Relaxed structures from a DFT study of these cases:
- C on O's site with added H near the interface of amorphous Al2O3 on β-Ga2O3(-201)
- C on O's site near the interface of amorphous Al2O3 on β-Ga2O3(-201)

They can include metastable forms and reference structures, such as a clean host or a free molecule. Learned potentials proposed many of the starting structures, and made any amorphous part.

A periodic cell (Al48CGa60HO161, charge +7), relaxed in r2SCAN:
271
Lattice="10.5862 0 0 0.3246 10.5813 0 0 0 25.3893" pbc="T T T"
Al 0.521 9.922 0.014
Ga 3.741 6.626 0.237
Ga 6.023 8.651 0.166
Ga 9.954 2.236 0.321
Ga 7.882 0.121 0.403
Ga 1.763 4.214 0.392
O 3.438 4.832 0.82
O 5.496 6.921 0.817
O 1.057 2.651 1.047
O 7.673 9.053 1.042
O 0.47 5.478 1.074
O 8.439 6.079 1.149
O 4.828 9.937 1.104
O 9.649 0.456 1.151
O 3.944 1.892 1.24
O 6.246 3.997 1.18
O 6.726 1.409 1.264
O 2.653 7.671 1.266
O 10.521 8.48 1.309
O 1.903 10.417 1.296
O 8.821 3.346 1.353
Ga 6.502 5.839 2.013
Ga 4.387 3.734 2.068
Ga 3.247 9.261 2.138
Ga 2.129 1.582 2.206
Ga 1.073 7.159 2.198
Ga 8.744 8.001 2.189
Ga 5.115 0.766 2.41
Ga 7.312 2.862 2.481
Ga 9.403 4.919 2.46
Ga 10.878 10.095 2.607
O 4.982 5.272 3.147
O 2.815 3.179 3.172
O 9.92 6.692 3.244
O 7.178 7.319 3.156
O 3.368 0.367 3.292
O 5.555 2.485 3.34
O 7.708 4.583 3.364
O 2.08 6.033 3.42
O 4.307 8.19 3.413
O 1.529 8.818 3.382
O 0.673 1.05 3.482
O 9.305 9.436 3.492
O 10.528 3.912 3.562
O 6.476 10.252 3.559
O 8.339 1.766 3.656
Ga 3.803 6.485 3.87
Ga 6.024 8.502 3.941
Ga 1.677 4.344 3.987
Ga 10.051 2.237 4.114
Ga 7.826 0.09 4.157
Ga 3.212 0.518 5.116
Ga 9.755 6.878 5.084
Ga 5.396 2.625 5.155
Ga 7.57 4.736 5.184
Ga 1.385 8.955 5.192
O 4.884 0.985 5.825
O 9.243 5.227 5.767
O 3.65 6.616 5.813
O 0.817 7.313 5.769
O 3.039 9.469 5.796
O 2.064 1.71 5.915
O 7.035 3.092 5.882
O 1.483 4.496 5.88
O 6.421 5.96 5.884
O 8.61 8.047 5.947
O 5.861 8.686 5.861
O 9.869 2.385 5.984
O 4.268 3.795 5.991
O 10.8 10.157 5.99
O 7.633 0.303 6.06
Ga 4.838 5.435 6.814
Ga 6.226 10.332 6.846
Ga 0.541 1.128 6.909
Ga 2.631 3.265 6.868
Ga 10.3 4.146 6.926
Ga 1.899 6.228 6.872
Ga 7.063 7.444 6.896
Ga 4.08 8.337 6.878
Ga 9.242 9.562 6.938
Ga 8.161 2.038 6.991
O 0.897 2.895 7.937
O 3.096 5.02 7.92
O 5.279 7.149 7.9
O 9.31 0.765 7.974
O 0.381 5.632 8.014
O 2.555 7.743 7.966
O 7.454 9.227 7.975
O 4.753 9.877 8.011
O 8.763 3.533 8.081
O 3.589 2.213 8.2
O 5.862 4.503 8.202
O 1.526 0.105 8.278
O 8.066 6.432 8.253
O 10.246 8.549 8.252
O 6.583 1.627 8.482
Ga 5.194 2.893 8.537
Ga 3.259 0.493 8.738
Ga 9.794 6.835 8.721
Ga 1.399 8.949 8.681
Ga 7.587 4.747 8.758
Ga 0.754 3.106 9.746
Ga 2.879 5.21 9.733
Ga 5.106 7.223 9.717
Ga 9.385 0.758 9.759
Ga 7.377 9.198 9.801
Ga 6.499 1.512 10.384
O 2.415 3.546 10.389
O 4.554 5.618 10.399
O 6.781 7.593 10.413
O 9.001 9.795 10.42
O 0.325 1.443 10.456
O 5.197 2.832 10.56
O 10.172 4.293 10.555
O 1.761 6.385 10.61
O 9.589 7 10.629
O 3.985 8.411 10.571
O 1.246 9.14 10.575
O 3.272 0.668 10.685
O 7.366 4.686 10.715
O 6.271 10.406 10.742
O 8.229 1.791 11.034
Ga 1.399 0.295 11.567
Ga 3.455 2.493 11.585
Ga 5.554 4.583 11.617
Ga 0.217 5.83 11.587
Ga 2.403 7.903 11.562
Ga 10.075 8.735 11.59
Ga 4.667 9.817 11.589
Ga 8.755 3.806 11.655
Ga 7.809 6.643 11.677
O 10.63 10.368 12.513
O 1.981 1.836 12.628
O 4.035 4.02 12.644
O 8.466 8.241 12.606
O 2.856 9.629 12.603
Ga 9.074 1.091 12.693
O 8.968 5.472 12.747
O 6.221 6.025 12.706
O 0.611 7.604 12.729
O 1.132 4.721 12.8
O 6.635 2.904 12.916
O 3.305 6.896 12.929
O 5.662 8.835 12.911
O 9.6 2.788 12.964
O 4.854 1.511 13.117
Ga 2.79 5.202 13.325
Ga 0.795 3.017 13.372
C 5.9 2.125 13.532
Ga 4.993 7.205 13.46
Ga 7.27 8.659 13.855
O 8.521 0.608 14.442
Al 2.657 9.777 14.35
Al 0.439 7.755 14.512
H 9.168 10.25 14.474
Al 8.918 5.667 14.558
O 6.121 1.853 14.85
O 4.254 10.117 14.921
O 1.195 0.33 15.075
O 10.555 6.157 15.09
O 7.799 7.077 15.09
O 0.641 3.027 15.186
O 2.59 5.156 15.16
O 1.998 8.339 15.155
Al 4.495 1.134 15.281
O 5.149 7.515 15.311
O 9.863 8.935 15.307
O 6.994 9.661 15.347
O 8.493 4.193 15.371
O 3.358 2.438 15.492
O 5.517 4.75 15.698
Al 3.824 4.157 15.937
Al 7.333 0.762 15.956
Al 1.667 1.799 16.068
Al 6.331 6.478 16.136
Al 10.692 10.339 16.136
Al 9.648 3.03 16.218
Al 5.311 9.163 16.189
Al 1.163 5.4 16.312
Al 6.949 3.898 16.539
Al 8.439 8.466 16.6
O 7.912 2.31 16.725
O 5.157 0.473 16.876
O 10.486 1.43 16.901
Al 2.249 8.387 16.976
O 8.627 10.29 17.149
O 10.614 4.28 17.236
O 7.32 5.541 17.234
O 1.451 6.851 17.319
O 3.826 9.107 17.325
O 6.641 8.129 17.351
O 3.12 4.32 17.501
O 0.939 9.529 17.492
O 2.296 1.115 17.619
O 9.357 7.351 17.713
Al 3.738 0.191 18.038
O 5.887 3.597 18.102
Al 0.669 0.563 18.48
Al 8.491 5.965 18.451
Al 4.283 4.108 18.741
Al 0.416 7.46 18.763
Al 8.05 0.378 18.886
Al 10.431 4.086 18.979
O 8.639 4.186 19.038
Al 6.688 8.183 19.21
O 9.641 0.858 19.42
Al 7.124 3.347 19.399
O 6.876 1.597 19.463
O 10.651 5.787 19.557
O 2.162 7.803 19.628
O 4.382 0.308 19.685
O 0.755 2.833 19.75
O 4.435 5.546 19.707
O 4.985 8.257 19.739
O 7.803 9.48 19.7
O 7.597 6.715 19.773
O 1.374 0.071 19.982
O 3.778 2.872 19.95
O 10.38 8.576 19.984
Al 3.674 7.078 20.165
Al 5.234 1.774 20.309
Al 2.192 3.044 20.776
O 6.185 3.725 20.853
Al 1.349 9.053 20.899
Al 4.448 9.584 20.856
Al 0.169 1.23 20.973
Al 9.139 9.352 21.072
Al 0.428 5.786 21.332
Al 5.197 5.281 21.359
Al 8.089 6.4 21.487
O 1.826 4.653 21.571
O 9.355 5.149 21.839
O 2.984 9.329 21.831
O 1.721 1.822 21.926
O 4.169 6.776 21.857
O 10.644 10.225 21.868
O 5.486 1.442 22.01
O 0.975 7.298 22.015
O 9.583 2.163 22.139
O 6.507 6.196 22.142
O 8.734 7.915 22.056
O 5.665 9.252 22.069
O 8.225 10.528 22.225
O 4.401 4.232 22.584
Al 6.259 0.001 22.772
Al 5.733 3.048 22.84
Al 9.007 3.658 22.92
Al 5.56 7.602 22.896
Al 2.796 4.738 23.116
Al 9.315 0.623 23.213
O 7.3 3.67 23.488
Al 3.166 9.376 23.632
Al 1.843 1.704 23.682
Al 1.07 7.317 23.763
Al 8.699 8.176 23.832
O 6.978 7.912 24.048
O 3.147 0.507 24.102
O 2.18 3.399 24.101
O 2.315 6.089 24.181
O 4.348 8.141 24.218
O 0.313 1.001 24.303
O 9.964 6.952 24.276
O 1.576 8.916 24.272
O 9.877 4.055 24.415
O 9.471 9.688 24.374
O 5.379 2.395 24.451
O 6.299 10.467 24.512
O 8.335 1.625 24.622
Al 4.575 0.944 25.161
Al 6.935 2.861 25.201
Al 9.656 5.566 25.315

A periodic cell (Al48CGa60HO161, charge +5), relaxed in r2SCAN:
271
Lattice="10.5862 0 0 0.3246 10.5813 0 0 0 25.3893" pbc="T T T"
Al 0.542 9.897 0.005
Ga 6.037 8.625 0.143
Ga 3.757 6.617 0.216
Ga 9.98 2.22 0.306
Ga 7.91 0.092 0.384
Ga 1.775 4.206 0.363
O 3.452 4.816 0.812
O 5.511 6.896 0.819
O 1.083 2.644 1.049
O 7.677 9.037 1.042
O 9.669 0.438 1.149
O 6.28 3.976 1.138
O 0.484 5.462 1.068
O 4.835 9.902 1.096
O 6.744 1.377 1.239
O 3.952 1.867 1.206
O 8.449 6.059 1.154
O 2.67 7.647 1.267
O 10.538 8.46 1.304
O 1.921 10.396 1.295
O 8.881 3.333 1.375
Ga 4.405 3.711 2.019
Ga 6.521 5.82 2.013
Ga 3.257 9.233 2.145
Ga 2.149 1.562 2.195
Ga 1.088 7.137 2.198
Ga 8.753 7.981 2.179
Ga 5.134 0.712 2.359
Ga 7.355 2.839 2.43
Ga 9.422 4.905 2.475
Ga 0.308 10.074 2.597
O 5.567 2.466 3.233
O 2.861 3.151 3.2
O 4.997 5.228 3.154
O 9.929 6.676 3.238
O 7.186 7.304 3.165
O 3.386 0.361 3.288
O 7.705 4.56 3.361
O 2.104 6.001 3.404
O 4.329 8.16 3.405
O 1.54 8.799 3.38
O 0.687 1.034 3.476
O 9.317 9.414 3.474
O 8.341 1.747 3.645
O 10.553 3.888 3.561
O 6.481 10.238 3.555
Ga 3.822 6.461 3.88
Ga 1.696 4.319 3.995
Ga 6.034 8.487 3.973
Ga 10.058 2.216 4.111
Ga 7.84 0.062 4.151
Ga 5.375 2.615 4.993
Ga 3.182 0.532 5.117
Ga 9.732 6.879 5.082
Ga 7.531 4.74 5.187
Ga 1.37 8.951 5.197
O 9.225 5.211 5.716
O 0.812 7.293 5.724
O 3.041 9.459 5.748
O 4.87 1.03 5.811
O 3.652 6.592 5.813
O 2.034 1.71 5.941
O 6.964 3.074 5.858
O 1.494 4.489 5.879
O 6.394 5.962 5.909
O 8.592 8.046 5.938
O 5.856 8.693 5.876
O 7.639 0.279 6.028
O 9.848 2.373 5.97
O 10.772 10.148 5.973
O 4.351 3.69 6.134
Ga 0.492 1.104 6.942
Ga 10.23 4.158 6.939
Ga 4.822 5.506 6.915
Ga 1.86 6.242 6.884
Ga 7.062 7.452 6.931
Ga 4.058 8.366 6.899
Ga 6.241 10.363 6.884
Ga 8.162 1.998 6.963
Ga 2.525 3.264 6.959
Ga 9.235 9.55 6.975
Ga 5.223 2.823 7.697
O 0.829 2.904 7.947
O 3.063 5.048 7.918
O 5.25 7.161 7.943
O 2.507 7.769 7.93
O 9.286 0.752 7.993
O 8.681 3.551 7.999
O 0.33 5.639 7.991
O 7.446 9.21 7.975
O 4.71 9.905 7.95
O 1.515 0.077 8.23
O 6.454 1.533 8.193
O 3.584 2.256 8.244
O 5.812 4.447 8.245
O 8.043 6.397 8.248
O 10.238 8.508 8.236
Ga 3.228 0.519 8.701
Ga 1.363 8.951 8.743
Ga 7.531 4.727 8.82
Ga 9.753 6.821 8.79
Ga 2.849 5.247 9.746
Ga 9.251 0.856 9.837
Ga 0.653 3.111 9.773
Ga 5.101 7.217 9.79
Ga 7.359 9.228 9.823
Ga 6.319 1.642 10.156
O 2.326 3.593 10.341
O 0.302 1.413 10.397
O 6.774 7.617 10.431
O 8.98 9.815 10.418
O 4.513 5.61 10.45
O 3.913 8.419 10.509
O 6.171 10.495 10.53
O 3.218 0.671 10.61
O 8.043 2.08 10.579
O 10.089 4.297 10.556
O 1.713 6.389 10.629
O 1.192 9.146 10.602
O 7.339 4.74 10.727
O 9.553 7.011 10.662
O 5.108 2.856 10.803
Ga 3.345 2.461 11.377
Ga 4.591 9.859 11.478
Ga 1.256 0.298 11.643
Ga 8.666 3.668 11.63
Ga 5.592 4.575 11.617
Ga 10.717 5.815 11.642
Ga 2.352 7.922 11.599
Ga 9.993 8.766 11.684
Ga 7.79 6.686 11.807
O 1.982 1.869 12.562
O 2.83 9.668 12.582
O 10.614 10.344 12.613
O 6.18 6.066 12.685
O 0.605 7.567 12.745
O 8.402 8.264 12.665
O 9.549 2.539 12.812
O 3.909 4.077 12.762
O 1.116 4.686 12.787
O 8.961 5.415 12.777
O 5.672 9.058 12.777
O 3.399 6.958 12.905
O 6.678 3.21 13.08
Ga 8.854 0.819 13.236
Ga 0.693 2.96 13.347
Ga 7.389 9.713 13.341
O 5.048 1.669 13.405
Ga 2.648 5.399 13.431
Ga 5.131 7.397 13.436
H 4.098 3.448 13.478
C 6.072 2.368 13.754
Al 2.687 9.821 14.349
Al 0.42 7.767 14.537
Al 8.926 5.598 14.618
O 4.293 10.19 14.892
O 1.248 0.376 15.076
O 9.047 1.057 15.128
O 6.325 2.15 15.075
O 10.589 6.122 15.069
O 2.028 8.345 15.095
O 0.66 3.014 15.163
O 2.576 5.202 15.229
O 7.033 9.86 15.225
Al 4.623 1.189 15.282
O 7.922 6.935 15.269
O 5.228 7.568 15.265
O 9.9 8.897 15.343
O 8.468 4.078 15.371
O 3.433 2.49 15.497
O 5.478 4.773 15.686
Al 3.811 4.202 16.008
Al 10.587 10.467 16.014
Al 7.495 0.78 16.091
Al 1.712 1.815 16.094
Al 6.379 6.479 16.11
Al 5.41 9.211 16.104
Al 9.608 2.84 16.161
Al 1.113 5.397 16.344
Al 6.908 3.818 16.492
Al 8.513 8.352 16.469
O 5.197 0.479 16.883
Al 2.236 8.434 16.908
O 10.61 1.487 17.022
O 7.924 2.344 17.052
O 10.573 4.265 17.215
O 8.612 10.199 17.238
O 7.21 5.445 17.296
O 1.457 6.882 17.301
O 6.676 8.143 17.301
O 3.853 9.094 17.263
O 0.933 9.571 17.409
O 2.381 1.116 17.628
O 3.052 4.314 17.551
O 9.368 7.266 17.725
Al 3.787 0.154 17.993
O 5.782 3.489 18.082
Al 0.704 0.516 18.434
Al 8.441 5.908 18.416
Al 0.407 7.412 18.733
Al 4.241 4.059 18.757
Al 8.054 0.333 18.898
Al 10.417 4.052 18.945
O 8.636 4.199 19.117
Al 6.722 8.178 19.145
Al 7.128 3.269 19.28
O 9.64 0.789 19.464
O 6.875 1.536 19.504
O 10.737 5.735 19.554
O 2.191 7.78 19.648
O 4.391 0.278 19.669
O 4.446 5.51 19.7
O 5.019 8.227 19.719
O 0.722 2.816 19.783
O 7.601 6.708 19.753
O 7.801 9.451 19.752
O 1.384 0.046 19.967
O 3.76 2.844 19.989
O 10.404 8.532 19.978
Al 3.707 7.052 20.134
Al 5.237 1.75 20.286
Al 2.171 3.009 20.771
O 6.194 3.677 20.811
Al 4.467 9.551 20.822
Al 0.166 1.197 20.932
Al 1.377 9.025 20.858
Al 9.163 9.329 21.045
Al 5.237 5.247 21.323
Al 0.468 5.752 21.308
Al 8.118 6.378 21.441
O 1.851 4.615 21.588
O 9.389 5.139 21.846
O 4.204 6.751 21.839
O 3.005 9.306 21.817
O 1.721 1.783 21.923
O 10.662 10.193 21.874
O 5.486 1.406 21.997
O 0.997 7.255 22.021
O 8.758 7.888 22.042
O 6.545 6.16 22.129
O 5.663 9.223 22.069
O 9.602 2.134 22.151
O 8.241 10.491 22.249
O 4.445 4.228 22.586
Al 6.59 10.553 22.747
Al 5.764 3.024 22.776
Al 9.035 3.645 22.891
Al 5.584 7.565 22.863
Al 2.834 4.711 23.101
Al 9.34 0.595 23.192
O 7.324 3.636 23.46
Al 3.184 9.341 23.602
Al 1.855 1.675 23.661
Al 1.082 7.284 23.754
Al 8.717 8.157 23.801
O 6.996 7.885 24.038
O 3.152 0.473 24.089
O 2.212 3.367 24.094
O 2.33 6.051 24.187
O 4.364 8.102 24.211
O 0.333 0.977 24.312
O 9.976 6.936 24.285
O 1.599 8.882 24.273
O 5.388 2.375 24.408
O 9.887 4.031 24.416
O 9.488 9.664 24.381
O 6.299 10.441 24.496
O 8.354 1.609 24.628
Al 4.582 0.931 25.116
Al 6.939 2.832 25.145
Al 9.664 5.545 25.313

A periodic cell (Al48CGa60HO161, charge +5), relaxed in r2SCAN:
271
Lattice="10.5862 0 0 0.3246 10.5813 0 0 0 25.3893" pbc="T T T"
Al 0.524 9.874 0.009
Ga 6.021 8.607 0.139
Ga 3.737 6.595 0.236
Ga 9.944 2.2 0.311
Ga 7.877 0.083 0.401
Ga 1.761 4.183 0.376
O 3.432 4.801 0.825
O 5.492 6.889 0.818
O 1.044 2.624 1.038
O 7.665 9.013 1.026
O 9.643 0.422 1.144
O 0.465 5.443 1.065
O 8.433 6.049 1.144
O 4.823 9.909 1.096
O 3.928 1.859 1.24
O 6.228 3.972 1.185
O 6.719 1.376 1.268
O 8.783 3.317 1.321
O 2.65 7.646 1.267
O 10.518 8.453 1.306
O 1.896 10.389 1.293
Ga 6.486 5.817 2.031
Ga 4.376 3.709 2.075
Ga 3.239 9.239 2.145
Ga 2.117 1.561 2.202
Ga 1.064 7.141 2.203
Ga 8.731 7.98 2.191
Ga 5.1 0.742 2.42
Ga 7.296 2.84 2.492
Ga 9.382 4.904 2.462
Ga 10.866 10.077 2.604
O 2.795 3.163 3.175
O 4.962 5.255 3.159
O 9.905 6.68 3.239
O 7.161 7.308 3.163
O 3.35 0.351 3.292
O 5.532 2.473 3.334
O 7.688 4.574 3.358
O 2.072 6.015 3.409
O 4.307 8.172 3.406
O 1.514 8.806 3.387
O 0.656 1.037 3.472
O 10.513 3.885 3.537
O 9.288 9.422 3.48
O 6.475 10.23 3.546
O 8.337 1.739 3.636
Ga 3.788 6.478 3.888
Ga 1.653 4.334 3.989
Ga 6.012 8.493 3.979
Ga 10.037 2.22 4.132
Ga 7.815 0.073 4.176
Ga 3.169 0.538 5.121
Ga 9.718 6.907 5.084
Ga 5.358 2.647 5.153
Ga 7.534 4.762 5.187
Ga 1.35 8.977 5.204
O 9.219 5.244 5.731
O 0.79 7.324 5.745
O 4.847 1 5.796
O 7.011 3.104 5.835
O 3.623 6.64 5.813
O 3.013 9.479 5.777
O 2.007 1.73 5.907
O 1.447 4.521 5.871
O 6.388 5.999 5.872
O 8.577 8.081 5.935
O 5.836 8.726 5.88
O 9.826 2.403 5.982
O 4.235 3.817 6
O 10.754 10.183 5.976
O 7.612 0.32 6.055
Ga 4.809 5.473 6.827
Ga 0.479 1.149 6.937
Ga 2.573 3.292 6.864
Ga 10.239 4.178 6.935
Ga 1.857 6.261 6.883
Ga 7.037 7.481 6.912
Ga 4.051 8.377 6.9
Ga 6.202 10.413 6.902
Ga 8.107 2.059 7.007
Ga 9.214 9.59 6.971
O 0.841 2.929 7.93
O 3.065 5.063 7.914
O 5.252 7.179 7.913
O 9.28 0.796 8.003
O 8.696 3.592 8.037
O 0.337 5.662 8.011
O 2.505 7.778 7.956
O 7.436 9.248 7.973
O 4.697 9.917 7.996
O 1.49 0.105 8.248
O 3.521 2.245 8.181
O 5.846 4.526 8.182
O 8.044 6.454 8.246
O 10.225 8.549 8.242
O 6.45 1.598 8.3
Ga 5.126 2.935 8.494
Ga 3.2 0.527 8.729
Ga 1.357 8.97 8.74
Ga 7.553 4.788 8.823
Ga 9.76 6.855 8.782
Ga 0.693 3.156 9.746
Ga 2.852 5.296 9.73
Ga 5.113 7.257 9.748
Ga 9.345 0.864 9.833
Ga 7.411 9.214 9.807
Ga 6.478 1.55 10.261
O 2.37 3.617 10.322
O 0.367 1.466 10.431
O 4.544 5.641 10.394
O 6.784 7.63 10.43
O 9.012 9.845 10.419
O 5.161 2.846 10.518
O 3.932 8.447 10.514
O 10.122 4.325 10.567
O 1.732 6.418 10.646
O 1.214 9.174 10.609
O 6.237 10.453 10.605
O 3.25 0.74 10.659
O 8.156 2.07 10.658
O 7.331 4.756 10.735
O 9.563 7.043 10.667
Ga 3.394 2.583 11.471
Ga 4.6 9.888 11.478
Ga 8.689 3.716 11.628
Ga 10.741 5.846 11.642
Ga 2.376 7.944 11.602
Ga 1.314 0.343 11.657
Ga 5.568 4.653 11.66
Ga 10.021 8.801 11.69
Ga 7.805 6.737 11.813
O 4.013 4.027 12.62
O 2.838 9.683 12.596
O 10.648 10.392 12.606
O 2.036 1.907 12.657
O 6.206 6.136 12.708
O 0.607 7.596 12.747
O 8.401 8.33 12.665
O 1.15 4.712 12.781
O 8.978 5.46 12.778
O 5.665 9.111 12.802
O 9.555 2.609 12.859
O 3.421 6.974 12.909
O 6.653 3.264 12.996
Ga 8.887 0.865 13.198
Ga 0.698 3.012 13.347
Ga 2.805 5.295 13.283
Ga 7.377 9.821 13.252
O 5.187 1.576 13.36
Ga 5.136 7.449 13.448
C 6.074 2.44 13.718
H 3.266 2.437 14.363
Al 2.67 9.795 14.358
Al 0.449 7.733 14.533
Al 8.954 5.612 14.608
O 4.249 10.126 14.941
O 1.233 0.355 15.078
O 9.08 1.05 15.106
O 6.298 2.338 15.053
O 2.621 5.155 15.119
O 10.617 6.096 15.076
O 2.031 8.324 15.119
O 6.822 10.24 15.121
Al 4.921 0.952 15.198
O 0.717 3.013 15.181
O 3.502 2.391 15.314
O 7.969 6.957 15.291
O 5.263 7.601 15.284
O 8.505 4.089 15.353
O 9.913 8.86 15.35
O 5.524 4.855 15.63
Al 3.893 4.245 15.898
Al 10.588 10.437 16.001
Al 7.581 0.81 16.09
Al 1.653 1.757 16.127
Al 6.414 6.5 16.103
Al 9.641 2.871 16.169
Al 5.337 9.184 16.201
Al 1.176 5.338 16.302
Al 6.913 3.825 16.413
Al 8.617 8.266 16.534
O 5.142 0.461 16.948
Al 2.222 8.406 16.931
O 10.588 1.466 17.023
O 7.943 2.358 17.027
O 10.608 4.237 17.216
O 8.61 10.159 17.201
O 7.229 5.437 17.278
O 1.493 6.822 17.302
O 6.701 8.157 17.295
O 3.821 9.078 17.332
O 3.088 4.196 17.418
O 0.927 9.56 17.403
O 2.365 1.135 17.633
O 9.414 7.199 17.761
Al 3.754 0.168 18.044
O 5.774 3.465 17.97
Al 0.673 0.492 18.448
Al 8.444 5.86 18.429
Al 4.238 4.011 18.694
Al 0.455 7.333 18.777
Al 8.047 0.28 18.899
Al 10.428 4.013 18.947
O 8.645 4.154 19.088
Al 7.123 3.221 19.169
Al 6.718 8.146 19.156
O 6.865 1.496 19.448
O 9.632 0.751 19.452
O 4.408 5.473 19.64
O 0.176 5.676 19.578
O 2.185 7.745 19.641
O 4.386 0.281 19.712
O 7.597 6.673 19.749
O 5.016 8.204 19.718
O 7.812 9.405 19.746
O 0.722 2.768 19.78
O 3.741 2.82 19.944
O 1.385 0.012 19.961
O 10.409 8.487 19.978
Al 3.705 7.019 20.122
Al 5.26 1.775 20.309
O 6.159 3.635 20.678
Al 2.174 2.972 20.775
Al 4.467 9.531 20.833
Al 0.162 1.167 20.946
Al 1.373 8.995 20.868
Al 9.167 9.282 21.055
Al 5.228 5.181 21.274
Al 0.459 5.7 21.338
Al 8.106 6.337 21.447
O 1.847 4.571 21.599
O 9.371 5.094 21.843
O 4.198 6.693 21.813
O 3.001 9.27 21.818
O 1.719 1.748 21.929
O 10.661 10.157 21.866
O 5.51 1.402 22.019
O 0.991 7.216 22.022
O 8.748 7.846 22.045
O 9.588 2.097 22.148
O 6.525 6.104 22.105
O 5.665 9.191 22.068
O 8.238 10.451 22.237
O 4.441 4.17 22.556
Al 6.591 10.522 22.757
Al 5.731 2.977 22.876
Al 9.009 3.603 22.899
Al 5.571 7.52 22.857
Al 2.836 4.68 23.107
Al 9.327 0.559 23.202
O 7.3 3.612 23.477
Al 3.175 9.32 23.611
Al 1.848 1.648 23.677
Al 1.078 7.259 23.759
Al 8.705 8.125 23.811
O 6.981 7.844 24.029
O 3.152 0.45 24.1
O 2.216 3.34 24.103
O 2.33 6.027 24.181
O 4.354 8.075 24.196
O 0.318 0.949 24.306
O 9.969 6.906 24.279
O 1.588 8.86 24.271
O 9.874 4.006 24.407
O 9.48 9.632 24.373
O 5.382 2.348 24.482
O 6.297 10.414 24.502
O 8.331 1.573 24.621
Al 4.572 0.888 25.172
Al 6.948 2.822 25.224
Al 9.649 5.519 25.311
